Simulation summary

cubic Y2O3 (Ia-3), Si_{Y}-H_{i} complex by HSE (remark: Si_Y–H_i(-2) has rearranged away from the named sites; shallow levels aren't counted) => lowest stable charge -2 e